DFT results

HfRu2Zn (P4/mmm) by r2SCAN => electric field gradient (EFG) Vzz at hafnium nuclei -0.54 ×10²¹ V/m², η of the EFG at Hf 0.00, abs(CQ) for Hf 44.0 MHz, maximum hafnium nuclear quadrupole resonance (NQR) frequency 9.43 MHz, electric field gradient (EFG) Vzz at ruthenium nuclei -0.26 ×10²¹ V/m², η of the EFG at Ru 0.00
Np1 P3 Zn3 (P6_3/mmc) by r2SCAN => mean net atomic charge of Np from Bader analysis 1.59 e, mean net atomic charge of Zn from Bader analysis 0.65 e, mean net atomic charge of P from Bader analysis -1.18 e
Cl3 Cs1 Zn1 (C2/m) by r2SCAN+rVV10 shifted to the HSE06 gap => static index of refraction (electronic only) 1.68, high-frequency dielectric constant ε∞ 2.81, refractive index n (λ = 589 nm) 1.70, optical birefringence (λ → ∞) 0.034, birefringence (λ = 589 nm) 0.037, constringence 47
Co1 Ni1 Pt2 (Cmmm) by r2SCAN => avg. Bader vol. (Co) 9.8 Å^3, avg. Bader vol. (Ni) 10.1 Å^3, avg. Bader vol. (Pt) 16.6 Å^3
Cr3 Rh1 V4 (P4/mmm) by r2SCAN => volume-specific absorption cross-section σ_abs/V of a small sphere in H₂O (400–700 nm) 7.7 μm²/μm³, volume-specific absorption cross-section σ_abs/V of a small sphere in H₂O (700–1350 nm) 3.9 μm²/μm³
Ag1 Mn1 Pd6 (P4/mmm) by r2SCAN => manganese 3d density of states at the Fermi energy per eV per manganese atom 0.15, palladium 4d density of states at the Fermi energy per eV per palladium atom 1.01, silver 4d density of states at the Fermi energy per eV per silver atom 0.092
C8H7BrO3 (C2/c) by r2SCAN+rVV10 => energy above the convex hull 242 meV atom⁻¹, cohesive energy Ec 4.96 eV/atom, crystallographic density Dx 1.94 g/cm^3
Ni6 Sc1 Si4 (P-6m2) by r2SCAN => Im ε_inter at ħω = 0.5 eV 61, Im ε_inter at ħω = 0.75 eV 46, Im ε_inter at ħω = 1 eV 28, Im ε_inter at ħω = 1.25 eV 22, Im ε_inter at ħω = 1.5 eV 19, Im ε_inter at ħω = 2 eV 19
Cu1 Ga1 Zn4 (I4/mcm) by r2SCAN => Im ε_inter at ħω = 3 eV 12, Im ε_inter at ħω = 5 eV 3.8
K1 Ni1 O8 Se2 (P-1) by r2SCAN+U => shortest Se–O bond length 1.61 Å, shortest Ni–O bond length 1.89 Å, shortest K–O bond length 2.79 Å
Cr1 Mo2 V3 (Cmmm) by r2SCAN => shortest V–Cr bond length 2.57 Å, shortest V–Mo bond length 2.61 Å
As5 Sc4 Ti1 (I4/m) by r2SCAN => number of electrons in occupied 3d states per Sc atom 1.8, number of electrons in occupied 3d states per Ti atom 2.8, DOS-weighted average of E − EF over occupied Ti 3d states -2.67 eV, number of electrons in occupied 4s states per As atom 1.6, DOS-weighted average of E − EF over occupied As 4s states -11.19 eV, number of electrons in occupied 4p states per As atom 4.0
Ag1 Au2 Ge1 Te4 (I-42m) by r2SCAN+rVV10 => electric field gradient (EFG) Vzz at silver nuclei 3.50 ×10²¹ V/m², η of the EFG at Ag 0.00, electric field gradient (EFG) Vzz at germanium nuclei 0.22 ×10²¹ V/m², η of the EFG at Ge 0.00, abs(CQ) for Ge 1.03 MHz, maximum germanium nuclear quadrupole resonance (NQR) frequency 0.172 MHz
C1 Si2 Sr2 Tc2 (C2/m) by r2SCAN => plasma energy 2.67 eV, root-mean-square Fermi velocity 3.09 ×10⁵ m/s, product of resistivity and mean free path 23.2 ×10⁻¹⁶ Ω m², smallest intraband plasma frequency 1.75 eV, maximum Drude plasma frequency 3.78 eV, resistivity–mean free path product along the best axis 12.2 ×10⁻¹⁶ Ω m²
ScInO2Cl2 (Pmm2) by r2SCAN+rVV10 => electron effective mass along [100] 0.45 m_e, electron effective mass along the b axis 0.52 m_e, electron effective mass along [001] 0.78 m_e
Cu1 S3 Y4 (Cmmm) by r2SCAN => number of electrons in occupied 4d states per Y atom 2.2, number of electrons in occupied 3d states per Cu atom 9.7, DOS-weighted average of E − EF over occupied Cu 3d states -3.37 eV, number of electrons in occupied 3p states per S atom 4.7, DOS-weighted average of E − EF over occupied S 3p states -5.07 eV